Calculated properties

According to HSE, Cu3SSe [Ama2] has a calculated band gap of 0.00 eV.